DFT results

| crystal | symmetry | system | functional | remark | result |
|---|---|---|---|---|---|
| arsenopyrite-type iridium dinitride | - | electron carriers | r²SCAN with spin–orbit coupling | The undoped crystal's own electrons and holes change the coefficient by 10 μV/K or more up to 10¹⁹ per cm³ at 600 K and up to 10²⁰ at 900 K, and the second set's often at heavier doping and lower temperature too. Those values, of which some even have their sign reversed, hang on the gap, and on giving electrons and holes the same relaxation time. r2SCAN usually makes a gap too narrow. HSE06 gives these bands a gap of 1.10 eV | Seebeck coefficient at 300 K (doping 1e+18 per cm³) -668 μV/K; Seebeck coefficient at 300 K (doping 1e+19 per cm³) -470 μV/K; Seebeck coefficient at 300 K (doping 1e+20 per cm³) -274 μV/K; Seebeck coefficient at 300 K (doping 1e+21 per cm³) -101 μV/K |
| ThNF | R-3m | electrons | HSE06 with spin–orbit coupling | - | Seebeck coefficient at 300 K (doping 1e+18 per cm³) -626 μV/K; Seebeck coefficient at 300 K (doping 1e+19 per cm³) -428 μV/K; Seebeck coefficient at 300 K (doping 1e+20 per cm³) -230 μV/K; Seebeck coefficient at 300 K (doping 1e+21 per cm³) -56 μV/K |
| Y2GeO5 | P21/c | electrons | HSE06 with spin–orbit coupling | - | Seebeck coefficient at 300 K (doping 1e+18 per cm³) -399 μV/K; Seebeck coefficient at 300 K (doping 1e+19 per cm³) -209 μV/K; Seebeck coefficient at 300 K (doping 1e+20 per cm³) -67 μV/K |
| Y2ZnS4 | Pnma | electrons | HSE06 with spin–orbit coupling | - | Seebeck coefficient at 300 K (doping 1e+18 per cm³) -512 μV/K; Seebeck coefficient at 300 K (doping 1e+19 per cm³) -321 μV/K; Seebeck coefficient at 300 K (doping 1e+20 per cm³) -169 μV/K; Seebeck coefficient at 300 K (doping 1e+21 per cm³) -52 μV/K |
| WGe2 | I4/mmm | electrons | HSE06 with spin–orbit coupling | - | Seebeck coefficient at 300 K (doping 1e+18 per cm³) -6 μV/K; Seebeck coefficient at 300 K (doping 1e+19 per cm³) -7 μV/K; Seebeck coefficient at 300 K (doping 1e+20 per cm³) -7 μV/K; Seebeck coefficient at 300 K (doping 1e+21 per cm³) -20 μV/K |
| cadmium(II) selenide | Fm-3m, cubic | electron carriers | HSE06 with spin–orbit coupling | - | Seebeck coefficient at 300 K (doping 1e+18 per cm³) -368 μV/K; Seebeck coefficient at 300 K (doping 1e+19 per cm³) -189 μV/K; Seebeck coefficient at 300 K (doping 1e+20 per cm³) -56 μV/K |
| HfGe2F8 | C2/m, monoclinic | holes in the valence band | r²SCAN with spin–orbit coupling | - | Seebeck coefficient at 300 K (doping 1e+18 per cm³) 722 μV/K; Seebeck coefficient at 300 K (doping 1e+19 per cm³) 524 μV/K; Seebeck coefficient at 300 K (doping 1e+20 per cm³) 328 μV/K; Seebeck coefficient at 300 K (doping 1e+21 per cm³) 149 μV/K |
| RbCu3S2 | C2/m, monoclinic | electron carriers | r²SCAN with spin–orbit coupling | The undoped crystal's own electrons and holes change the coefficient by 10 μV/K or more up to 10¹⁸ per cm³ at 900 K, and the second set's often at heavier doping and lower temperature too. Those values hang on the gap, and on giving electrons and holes the same relaxation time. r2SCAN usually makes a gap too narrow. HSE06 gives these bands a gap of 1.54 eV | Seebeck coefficient at 300 K (doping 1e+18 per cm³) -334 μV/K; Seebeck coefficient at 300 K (doping 1e+19 per cm³) -154 μV/K; Seebeck coefficient at 300 K (doping 1e+20 per cm³) -46 μV/K |
| InGa3N4 | Cm, monoclinic | electron carriers | HSE06 with spin–orbit coupling | - | Seebeck coefficient at 300 K (doping 1e+18 per cm³) -268 μV/K; Seebeck coefficient at 300 K (doping 1e+19 per cm³) -103 μV/K; Seebeck coefficient at 300 K (doping 1e+20 per cm³) -27 μV/K |
| ScGaAl2O6 | C2/c, monoclinic | holes in the valence band | HSE06 with spin–orbit coupling | - | Seebeck coefficient at 300 K (doping 1e+18 per cm³) 668 μV/K; Seebeck coefficient at 300 K (doping 1e+19 per cm³) 470 μV/K; Seebeck coefficient at 300 K (doping 1e+20 per cm³) 277 μV/K; Seebeck coefficient at 300 K (doping 1e+21 per cm³) 120 μV/K |
| Zn3In2Te6 | R3, rhombohedral | electron carriers | HSE06 with spin–orbit coupling | - | Seebeck coefficient at 300 K (doping 1e+18 per cm³) -254 μV/K; Seebeck coefficient at 300 K (doping 1e+19 per cm³) -97 μV/K; Seebeck coefficient at 300 K (doping 1e+20 per cm³) -65 μV/K |
| Ca3Al2P4 | C2/c, monoclinic | electron carriers | HSE06 with spin–orbit coupling | - | Seebeck coefficient at 300 K (doping 1e+18 per cm³) -486 μV/K; Seebeck coefficient at 300 K (doping 1e+19 per cm³) -289 μV/K; Seebeck coefficient at 300 K (doping 1e+20 per cm³) -111 μV/K; Seebeck coefficient at 300 K (doping 1e+21 per cm³) -65 μV/K |
| Li5NbO5 | C2/m, monoclinic | electron carriers | HSE06 with spin–orbit coupling | - | Seebeck coefficient at 300 K (doping 1e+18 per cm³) -609 μV/K; Seebeck coefficient at 300 K (doping 1e+19 per cm³) -413 μV/K; Seebeck coefficient at 300 K (doping 1e+20 per cm³) -231 μV/K; Seebeck coefficient at 300 K (doping 1e+21 per cm³) -88 μV/K |
| BiCuSF2 | Cmcm, orthorhombic | holes in the valence band | r²SCAN with spin–orbit coupling | - | Seebeck coefficient at 300 K (doping 1e+18 per cm³) 575 μV/K; Seebeck coefficient at 300 K (doping 1e+19 per cm³) 381 μV/K; Seebeck coefficient at 300 K (doping 1e+20 per cm³) 216 μV/K; Seebeck coefficient at 300 K (doping 1e+21 per cm³) 101 μV/K |
| Bi2SeS2 | Immm | holes | HSE06 with spin–orbit coupling | - | Seebeck coefficient at 300 K (doping 1e+18 per cm³) 385 μV/K; Seebeck coefficient at 300 K (doping 1e+19 per cm³) 204 μV/K; Seebeck coefficient at 300 K (doping 1e+20 per cm³) 101 μV/K; Seebeck coefficient at 300 K (doping 1e+21 per cm³) 40 μV/K |
| sodium sulfhydrate | P21/m, monoclinic | holes in the valence band | HSE06 with spin–orbit coupling | - | Seebeck coefficient at 300 K (doping 1e+18 per cm³) 670 μV/K; Seebeck coefficient at 300 K (doping 1e+19 per cm³) 472 μV/K; Seebeck coefficient at 300 K (doping 1e+20 per cm³) 283 μV/K; Seebeck coefficient at 300 K (doping 1e+21 per cm³) 125 μV/K |
| Rb2KHoF6 | Fm-3m | electrons | hybrid DFT (HSE06) | - | Seebeck coefficient at 300 K (doping 1e+18 per cm³) -412 μV/K; Seebeck coefficient at 300 K (doping 1e+19 per cm³) -220 μV/K; Seebeck coefficient at 300 K (doping 1e+20 per cm³) -72 μV/K |
| AgBi4F13 | I-4, tetragonal | electron carriers | HSE06 with spin–orbit coupling | The electrons are so heavy that they may hop rather than move in bands, which the calculation assumes | Seebeck coefficient at 300 K (doping 1e+18 per cm³) -748 μV/K; Seebeck coefficient at 300 K (doping 1e+19 per cm³) -550 μV/K; Seebeck coefficient at 300 K (doping 1e+20 per cm³) -351 μV/K; Seebeck coefficient at 300 K (doping 1e+21 per cm³) -153 μV/K |
| Ba8As5F | I-4, tetragonal | holes in the valence band | r²SCAN with spin–orbit coupling | The undoped crystal's own electrons and holes change the coefficient by 10 μV/K or more up to 10¹⁸ per cm³ at 900 K, and the second set's often at heavier doping and lower temperature too. Those values hang on the gap, and on giving electrons and holes the same relaxation time. r2SCAN usually makes a gap too narrow. HSE06 gives these bands a gap of 1.40 eV | Seebeck coefficient at 300 K (doping 1e+18 per cm³) 514 μV/K; Seebeck coefficient at 300 K (doping 1e+19 per cm³) 319 μV/K; Seebeck coefficient at 300 K (doping 1e+20 per cm³) 148 μV/K; Seebeck coefficient at 300 K (doping 1e+21 per cm³) 43 μV/K |
| Sr3In2O6 | I4/mmm, tetragonal | holes in the valence band | r²SCAN with spin–orbit coupling | - | Seebeck coefficient at 300 K (doping 1e+18 per cm³) 558 μV/K; Seebeck coefficient at 300 K (doping 1e+19 per cm³) 360 μV/K; Seebeck coefficient at 300 K (doping 1e+20 per cm³) 174 μV/K; Seebeck coefficient at 300 K (doping 1e+21 per cm³) 40 μV/K |
| Cu2C3N3H3I2 | Cmc21 | holes | r²SCAN with spin–orbit coupling | The undoped crystal's own electrons and holes change the coefficient by 10 μV/K or more up to 10¹⁹ per cm³ at 900 K, and the second set's often at heavier doping and lower temperature too. Those values hang on the gap, and on giving electrons and holes the same relaxation time. r2SCAN usually makes a gap too narrow. HSE06 gives these bands a gap of 2.00 eV | Seebeck coefficient at 300 K (doping 1e+18 per cm³) 635 μV/K; Seebeck coefficient at 300 K (doping 1e+19 per cm³) 438 μV/K; Seebeck coefficient at 300 K (doping 1e+20 per cm³) 246 μV/K; Seebeck coefficient at 300 K (doping 1e+21 per cm³) 88 μV/K |
| TlSb4F13 | I-4, tetragonal | electron carriers | HSE06 with spin–orbit coupling | - | Seebeck coefficient at 300 K (doping 1e+18 per cm³) -542 μV/K; Seebeck coefficient at 300 K (doping 1e+19 per cm³) -346 μV/K; Seebeck coefficient at 300 K (doping 1e+20 per cm³) -165 μV/K; Seebeck coefficient at 300 K (doping 1e+21 per cm³) -73 μV/K |
| BaCa2Sb2 | P-3m1, trigonal | electron carriers | r²SCAN with spin–orbit coupling | - | Seebeck coefficient at 300 K (doping 1e+18 per cm³) -530 μV/K; Seebeck coefficient at 300 K (doping 1e+19 per cm³) -334 μV/K; Seebeck coefficient at 300 K (doping 1e+20 per cm³) -152 μV/K; Seebeck coefficient at 300 K (doping 1e+21 per cm³) -41 μV/K |
| BaPt2P3 | P21/c, monoclinic | holes in the valence band | r²SCAN with spin–orbit coupling | The undoped crystal's own electrons and holes change the coefficient by 10 μV/K or more up to 10¹⁸ per cm³ at 300 K, up to 10²⁰ at 600 K and up to 10²⁰ at 900 K, and the second set's often at heavier doping and lower temperature too. Those values hang on the gap, and on giving electrons and holes the same relaxation time. r2SCAN usually makes a gap too narrow. HSE06 gives these bands a gap of 0.46 eV | Seebeck coefficient at 300 K (doping 1e+18 per cm³) 261 μV/K; Seebeck coefficient at 300 K (doping 1e+19 per cm³) 234 μV/K; Seebeck coefficient at 300 K (doping 1e+20 per cm³) 126 μV/K; Seebeck coefficient at 300 K (doping 1e+21 per cm³) 53 μV/K |